Simulation summary

In2O3 in the amorphous phase, O atom (bonded to 4 In; 3.04 Å from the defect) at an O vacancy (charge 0; the missing O was bonded to 4 In; nearest metals In at 1.9 Å, In at 2.0 Å, In at 2.4 Å, In at 2.5 Å and In at 3.6 Å)
functional: HSE06 on r2SCAN geometries
remark: such values missed their lab check; a learned potential made the glass; it may ionize in a larger cell
oxygen-17 quadrupolar coupling C_Q: 1.67 MHz

amorphous In-Ga-Zn-O (In:Ga:Zn = 1:3:6), O atom (bonded to 1 In, 1 Ga and 1 Zn; 3.34 Å from the defect) at interstitial H (charge -1; as a hydroxyl; nearest metals Zn at 2.4 Å, Zn at 2.4 Å, Ga at 2.6 Å, In at 2.7 Å and Ga at 3.0 Å)
functional: HSE06 on r2SCAN geometries
remark: such values missed their lab check; a learned potential made the glass; metals trap two of the electrons, and in HSE06 such forms are almost never as stable as charge +1; includes a lasting rearrangement of the glass
oxygen-17 quadrupolar coupling C_Q: 4.75 MHz

amorphous In-Ga-Zn-O (In:Ga:Zn = 1:4:1), O atom (bonded to 2 In and 2 Ga; 2.70 Å from the defect) at an O vacancy holding one H (charge -1; as H on metal; the missing O was bonded to 1 In and 3 Ga; nearest metals Ga at 1.8 Å, Ga at 2.0 Å, In at 2.5 Å, Ga at 2.5 Å and Ga at 3.1 Å)
functional: HSE06 on r2SCAN geometries
remark: such values missed their lab check; a learned potential made the glass; metals trap two of the electrons, and in HSE06 such forms are almost never as stable as charge +1
oxygen-17 quadrupolar coupling C_Q: -3.14 MHz

amorphous In-Ga-Zn oxide (In:Ga:Zn = 5:1:3), O atom (bonded to 2 In and 1 Ga; 3.44 Å from the defect) at an O vacancy (charge 0; the missing O was bonded to 2 In, 1 Ga and 1 Zn; nearest metals In at 1.7 Å, In at 1.9 Å, Zn at 2.6 Å, Ga at 3.2 Å and Ga at 3.3 Å)
functional: HSE06 on r2SCAN geometries
remark: such values missed their lab check; a learned potential made the glass
oxygen-17 quadrupolar coupling C_Q: 5.02 MHz

amorphous In-Ga-Zn-O (In:Ga:Zn = 1:1:2), O atom (bonded to 2 In and 2 Zn; 3.05 Å from the defect) at an O vacancy holding one H (charge -1; as H on metal; the missing O was bonded to 1 In, 1 Ga and 2 Zn; nearest metals In at 1.7 Å, Zn at 2.1 Å, Zn at 2.2 Å, Ga at 2.6 Å and Ga at 3.5 Å)
functional: LAK on r2SCAN geometries
remark: such values missed their lab check; a learned potential made the glass; metals trap two of the electrons, and in HSE06 such forms are almost never as stable as charge +1
oxygen-17 quadrupolar coupling C_Q: 1.58 MHz

amorphous In-Ga-O with In:Ga = 1:5, O atom (neighbours Ga at 1.87 Å (which has 5 O), In at 2.04 Å (4 O), In at 2.07 Å (6 O); 2.73 Å from the defect) at interstitial H (charge -1; as H on metal; nearest metals Ga at 1.6 Å, In at 2.0 Å, In at 3.3 Å, Ga at 3.4 Å and Ga at 3.5 Å)
functional: LAK on r2SCAN geometries
remark: such values missed their lab check; a learned potential made the glass; usually not the lowest form at this charge
oxygen-17 quadrupolar coupling C_Q: 5.68 MHz
asymmetry parameter of the nuclear quadrupole interaction: 0.28

amorphous In-Zn-O with In:Zn = 1:3, O atom (bonded to 1 In and 3 Zn; 3.49 Å from the defect) at an O vacancy (charge +2; the missing O was bonded to 1 In and 3 Zn; nearest metals Zn at 2.4 Å, In at 2.4 Å, Zn at 2.5 Å, Zn at 2.7 Å and Zn at 2.9 Å)
functional: r2SCAN
remark: such values missed their lab check; a learned potential made the glass
oxygen-17 quadrupolar coupling C_Q: 4.34 MHz
asymmetry parameter of the nuclear quadrupole interaction: 0.34

amorphous In-Ga oxide (In:Ga = 3:1), O atom (bonded to 3 In and 1 Ga at 1.87 to 2.36 Å), defect-free, quenched sample 8
functional: r2SCAN with semicore states
remark: such values missed their lab check; a learned potential made the glass; the sign means little, as η is near 1
oxygen-17 quadrupolar coupling C_Q: 1.91 MHz

amorphous Ga-Zn-O with Ga:Zn = 1:1, O atom (neighbours Ga at 1.75 Å (which has 3 O), Zn at 1.89 Å (4 O), Zn at 1.91 Å (4 O); 3.47 Å from the defect) at an O vacancy (charge +2; the missing O was bonded to 2 Ga and 1 Zn; nearest metals Zn at 2.0 Å, Ga at 2.2 Å, Ga at 2.9 Å, Zn at 3.3 Å and Ga at 3.5 Å)
functional: LAK on r2SCAN geometries
remark: such values missed their lab check; a learned potential made the glass; the sign means little, as η is near 1
oxygen-17 quadrupolar coupling C_Q: -4.92 MHz
asymmetry parameter of the nuclear quadrupole interaction: 0.92

amorphous In-Ga-Zn-O (In:Ga:Zn = 1:2:1), O atom (bonded to 3 In and 1 Ga at 1.86 to 2.32 Å), quenched, defect-free, sample ID 5
functional: r2SCAN with semicore states
remark: such values missed their lab check; a learned potential made the glass; the sign means little, as η is near 1
oxygen-17 quadrupolar coupling C_Q: -2.47 MHz

amorphous In-Ga-Zn oxide (In:Ga:Zn = 10:1:1), O atom (bonded to 3 In; 2.71 Å from the defect) at an O vacancy (charge 0; the missing O was bonded to 4 In; nearest metals In at 1.5 Å, In at 1.9 Å, In at 2.4 Å, In at 2.6 Å and In at 3.7 Å)
functional: LAK on r2SCAN geometries
remark: such values missed their lab check; a learned potential made the glass; includes a lasting rearrangement of the glass
oxygen-17 quadrupolar coupling C_Q: 3.94 MHz

amorphous In-Zn oxide (In:Zn = 1:5), O atom (bonded to 1 In and 3 Zn at 1.97 to 2.21 Å), defect-free, quenched sample 4
functional: LAK on r2SCAN geometries
remark: such values missed their lab check; a learned potential made the glass
oxygen-17 quadrupolar coupling C_Q: -2.20 MHz

amorphous In-Ga-O with In:Ga = 1:1, O atom (bonded to 3 Ga; 2.99 Å from the defect) at an O vacancy with one H 2.1 Å away (charge -1; as H on metal; the missing O was bonded to 1 In and 2 Ga; the metals nearest to the vacant site are Ga at 1.4 Å, In at 1.7 Å, Ga at 2.5 Å, Ga at 3.4 Å and Ga at 3.4 Å)
functional: LAK on r2SCAN geometries
remark: such values missed their lab check; a learned potential made the glass; the structure isn't a minimum in HSE06; metals trap two of the electrons, and in HSE06 such forms are almost never as stable as charge +1
oxygen-17 quadrupolar coupling C_Q: 6.02 MHz

amorphous In-Zn oxide (In:Zn = 1:2), O atom (bonded to 2 In and 1 Zn; to 2 In and 2 Zn without the defect; 2.74 Å from the defect) at an O vacancy with one H 2.6 Å away (charge -1; as H on metal; the missing O was bonded to 2 In and 1 Zn; the metals nearest to the vacant site are Zn at 1.7 Å, In at 1.7 Å, In at 1.9 Å, In at 3.2 Å and Zn at 3.7 Å)
functional: HSE06 on r2SCAN geometries
remark: such values missed their lab check; a learned potential made the glass; metals trap two of the electrons, and in HSE06 such forms are almost never as stable as charge +1
oxygen-17 quadrupolar coupling C_Q: 4.92 MHz

amorphous In-Ga-Zn-O (In:Ga:Zn = 2:1:3), O atom (bonded to 2 In and 2 Zn; to 3 In and 1 Zn without the defect; 3.90 Å from the defect) at interstitial H (charge +1; as a hydroxyl; nearest metals Zn at 2.2 Å, Zn at 2.4 Å, Zn at 2.4 Å, Zn at 2.5 Å and Zn at 3.2 Å)
functional: HSE06 on r2SCAN geometries
remark: such values missed their lab check; a learned potential made the glass; includes a lasting rearrangement of the glass
oxygen-17 quadrupolar coupling C_Q: 1.56 MHz

amorphous Ga-Zn-O with Ga:Zn = 1:2, O atom (bonded to 1 Ga and 2 Zn; 2.35 Å from the defect) at interstitial H (charge +1; as a hydroxyl; nearest metals Ga at 2.5 Å, Zn at 2.6 Å, Zn at 2.7 Å, Ga at 2.8 Å and Zn at 3.0 Å)
functional: r2SCAN
remark: such values missed their lab check; a learned potential made the glass; includes a lasting rearrangement of the glass; the sign means little, as η is near 1
oxygen-17 quadrupolar coupling C_Q: -3.92 MHz
asymmetry parameter of the nuclear quadrupole interaction: 0.97